| formula | space group | method | heat of formation [eV/atom] |
|---|---|---|---|
| Ba<sub>3</sub>Pd<sub>2</sub>Zn<sub>2</sub> | No. 71 | DFT-r2SCAN | -0.46 |